Computed values

We ran transition-state theory on optB88-vdW//r2SCAN+rVV10 on the reaction O-[C6H15Si]* + HfCl4 → O-HfCl3* + [C6H15Si]Cl at a full inhibitor layer of (tert-butyl)(dimethylamino)dimethylsilane (bound by SiMe2(tBu)(NMe2) + H* → SiC6H15* + C2H7N; 2.1 per nm²) on amorphous SiO$_2$ film surface with an areal OH density of 4.1/nm² (at a gas pressure of 10 Pa, in a 1.45 nm² simulation cell) (remark: not checked against measurements; one patch of a glass that a learned potential made; the slab has a lower form; with estimated vibrations) and found that its base-10 logarithm of the unimolecular rate constant from the adsorbed state in s⁻¹ at 250 °C is -10.3.
We ran transition-state theory on HSE06-D3(BJ)//r2SCAN+rVV10 on the reaction O-[C6H12BO2]* + HfCl4 → O-HfCl3* + [C6H12BO2]Cl at a full inhibitor layer of pinacolborane (bound by HBpin + H* → BC6H12O2* + H2; 3.3 per nm²), less one molecule per cell, on amorphous HfO$_2$ film surface with an areal OH density of 6.7/nm² (at a gas pressure of 10 Pa, in a 1.19 nm² simulation cell) (remark: not checked against measurements; one patch of a glass that a learned potential made; with estimated vibrations) and found that its base-10 logarithm of the unimolecular rate constant from the adsorbed state in s⁻¹ at 250 °C is 1.3.
When the reaction RuCpEt(CO)2 → Ru(C5H5)Et(CO)* + CO* (RuCpEt(CO)2 = dicarbonyl(cyclopentadienyl)(ethyl)ruthenium) at a full inhibitor layer of acetic acid (bound by AcOH → C2H3O2* + ½ H2; 5.6 per nm²) on clean (100) surface of TiN (at a gas pressure of 10 Pa, in a 1.78 nm² simulation cell) is calculated with transition-state theory on optB88-vdW//r2SCAN+rVV10 (remark: not checked against measurements; an unconfirmed saddle; with estimated vibrations), the base-10 logarithm of the unimolecular rate constant from the adsorbed state in s⁻¹ at 250 °C is -9.1.
When the reaction Ru(dmpd)* + H2 → RuH(dmpd)* + H* (with that H on an atom that held the fragment) on β-Si3N4(0001) with 6.0 OH and 6.0 NH per nm², carrying the product of O-H* + Ru(dmpd)2 → O-Ru(dmpd)* + Hdmpd (at a gas pressure of 10 Pa, in a 1.50 nm² simulation cell) is calculated with transition-state theory on rev-vdW-DF2//r2SCAN+rVV10 (remark: not checked against measurements; the precursor's own reaction is doubtful; the slab has a lower form), the base-10 logarithm of the unimolecular rate constant from the adsorbed state in s⁻¹ at 250 °C is 7.4.
We ran transition-state theory on rev-vdW-DF2//r2SCAN+rVV10 on the reaction O-H* + Ru(EtCp)(dmpd) → O-Ru(dmpd)* + EtCpH (Ru(EtCp)(dmpd) = (2,4-dimethylpentadienyl)(ethylcyclopentadienyl)ruthenium) on amorphous TiO$_2$ film surface with an areal OH density of 4.1/nm² (at a gas pressure of 10 Pa, in a 1.46 nm² simulation cell) (remark: this method missed its lab check on sticking probabilities; one patch of a glass that a learned potential made) and found that its base-10 logarithm of the unimolecular rate constant from the adsorbed state in s⁻¹ at 250 °C is -2.5.
We ran transition-state theory on optB88-vdW//r2SCAN+rVV10 on the reaction RuO4 → RuO3(H)* + O(H)* (in which its Ru-O bond parts, with what it took from the surface in brackets) on 4H-SiC(0001), with one H on each top Si atom (0.98 nm² cell, gas at 10 Pa) (remark: r2SCAN+rVV10 missed its lab check on sticking probabilities; on the hexagonally stacked one of this polytype's two terraces) and found that its base-10 logarithm of the unimolecular rate constant from the adsorbed state in s⁻¹ at 250 °C is 7.9.
When the reaction Ru(tmm)(CO)3 → Ru(tmm)(CO)2* + CO* (Ru(tmm)(CO)3 = tricarbonyl(trimethylenemethane)ruthenium) at a full inhibitor layer of HCOOH (bound by HCOOH → CHO2* + ½ H2; 6.7 per nm²) on clean Cu(111) (at a gas pressure of 10 Pa, in a 1.48 nm² simulation cell) is calculated with transition-state theory on optB88-vdW//r2SCAN+rVV10 (remark: not checked against measurements; a lower path may exist; from a constrained structure, not a true saddle; the inhibitors move aside, over an unknown barrier; with estimated vibrations), the base-10 logarithm of the unimolecular rate constant from the adsorbed state in s⁻¹ at 250 °C is -4.6.
When the reaction Ru(tmm)(CO)3 → Ru(tmm)(CO)2* + CO (Ru(tmm)(CO)3 = tricarbonyl(trimethylenemethane)ruthenium) at a full inhibitor layer of (dimethylamino)trimethylsilane (bound by SiMe3(NMe2) + H* → SiC3H9* + C2H7N; 2.3 per nm²) on hydroxylated rutile SnO$_2$(110), with 4.7 terminal OH and 4.7 bridging OH per nm² (at a gas pressure of 10 Pa, in a 1.29 nm² simulation cell) is calculated with transition-state theory on rev-vdW-DF2//r2SCAN+rVV10 (remark: not checked against measurements; from a constrained structure, not a true saddle; sensitive to the slab's thickness; with estimated vibrations), the base-10 logarithm of the unimolecular rate constant from the adsorbed state in s⁻¹ at 250 °C is -28.9.
When the reaction Si-H* + Hf(NEtMe)4 → Si-Hf(NEtMe)3* + HNEtMe (Hf(NEtMe)4 = tetrakis(ethylmethylamido)hafnium) on Si(100)-(2×1), with one OH and one H on each dimer, and every OH on the same side of the row (1.18 nm² cell, gas at 10 Pa) is calculated with transition-state theory on ωB97M-V//r2SCAN+rVV10 (remark: r2SCAN+rVV10 missed its lab check on sticking probabilities; crowded by its periodic images; with estimated vibrations), the base-10 logarithm of the unimolecular rate constant from the adsorbed state in s⁻¹ at 250 °C is 1.3.
When the reaction Hf(NMe2)4 → Hf(NMe2)3* + NMe2* (Hf(NMe2)4 = tetrakis(dimethylamido)hafnium) at a full inhibitor layer of chlorotrimethylsilane (bound by SiMe3Cl → SiC3H9* + Cl*; 2.0 per nm²) on clean W(110) (at a gas pressure of 10 Pa, in a 1.48 nm² simulation cell) is calculated with transition-state theory on r2SCAN+rVV10 (remark: not checked against measurements; from a constrained structure, not a true saddle; the inhibitors move aside, over an unknown barrier; the top may be a constrained point on the way into the layer; with estimated vibrations), the base-10 logarithm of the unimolecular rate constant from the adsorbed state in s⁻¹ at 250 °C is 0.4.
When the reaction O-[C3H9Si]* + InMe3 → O-InMe2* + [C3H9Si]Me (InMe3 = trimethylindium) at a full inhibitor layer of (dimethylamino)trimethylsilane (bound by SiMe3(NMe2) + H* → SiC3H9* + C2H7N; 2.7 per nm²) on amorphous Al2O3 with 7.2 OH per nm² (1.11 nm² cell, gas at 10 Pa) is calculated with transition-state theory on HSE06-D3(BJ)//r2SCAN+rVV10 (remark: not checked against measurements; one patch of a glass that a learned potential made; the slab has a lower form; with estimated vibrations), the base-10 logarithm of the unimolecular rate constant from the adsorbed state in s⁻¹ at 250 °C is -7.0.
When the reaction Ru(cymene)(chd) → Ru(cymene)* + chd (Ru(cymene)(chd) = (1,3-cyclohexadiene)(p-cymene)ruthenium) on OH-terminated wz-CoO(0001), 5.7 bridge-bonded OH per nm², a model for cobalt's native oxide (at a gas pressure of 10 Pa, in a 1.40 nm² simulation cell) is calculated with transition-state theory on rev-vdW-DF2//r2SCAN+rVV10 (remark: this method missed its lab check on sticking probabilities; a higher saddle may lie on the way; a lower path may exist; the saddle covers only part of the step; this method nearly closes the oxide's gap; with estimated vibrations), the base-10 logarithm of the unimolecular rate constant from the adsorbed state in s⁻¹ at 250 °C is -3.3.
When the reaction RuCp2 → C10H9Ru* + H* (by C-H scission; RuCp2 = bis(cyclopentadienyl)ruthenium) at a full inhibitor layer of bis(dimethylamino)dimethylsilane (bound by SiMe2(NMe2)2 → SiC6H17N2* + ½ H2; 1.9 per nm²), less one molecule per cell, on clean Ru(0001) (at a gas pressure of 10 Pa, in a 1.57 nm² simulation cell) is calculated with transition-state theory on optB88-vdW//r2SCAN+rVV10 (remark: not checked against measurements; from a constrained structure, not a true saddle; the top may be a constrained point on the way into the layer; with estimated vibrations), the base-10 logarithm of the unimolecular rate constant from the adsorbed state in s⁻¹ at 250 °C is 7.9 and the log10 of the back-reaction rate constant in s⁻¹ at 250 °C is 4.2.
We ran transition-state theory on optB88-vdW//r2SCAN+rVV10 on the reaction O-H* + Hf(NMe2)4 → O-Hf(NMe2)3* + HNMe2 (Hf(NMe2)4 = tetrakis(dimethylamido)hafnium) at a full inhibitor layer of aniline (bound by aniline + OH* → C6H6N* + H2O; 3.3 per nm²) on OH-terminated hexagonal La$_2$O$_3$(0001) at a coverage of 10.0 OH nm⁻² (at a gas pressure of 10 Pa, in a 1.20 nm² simulation cell) (remark: not checked against measurements; a higher saddle may lie on the way; an unconfirmed saddle; the slab has a lower form; the surface has many forms, and lower ones may exist; with estimated vibrations) and found that its base-10 logarithm of the unimolecular rate constant from the adsorbed state in s⁻¹ at 250 °C is -12.2.
We ran transition-state theory on optB88-vdW//r2SCAN+rVV10 on the reaction Hf(MeCp)2Me2 → Hf(MeCp)2Me* + Me* (Hf(MeCp)2Me2 = dimethylbis(methylcyclopentadienyl)hafnium) on clean Mo(110) (at a gas pressure of 10 Pa, in a 1.12 nm² simulation cell) (remark: r2SCAN+rVV10 missed its lab check on sticking probabilities; from a constrained structure, not a true saddle; the adsorbed molecule has a nearly broken bond; with estimated vibrations) and found that its base-10 logarithm of the unimolecular rate constant from the adsorbed state in s⁻¹ at 250 °C is 7.8.
When the reaction Ge-H* + SnCl4 → Ge-SnCl3* + HCl on Ge(100)-(2×1):H with one H per dimer atom (at a gas pressure of 10 Pa, in a 1.28 nm² simulation cell) is calculated with transition-state theory on rev-vdW-DF2//r2SCAN+rVV10 (remark: this method missed its lab check on sticking probabilities; an approximate top, which may be no true saddle), the base-10 logarithm of the unimolecular rate constant from the adsorbed state in s⁻¹ at 250 °C is 4.2.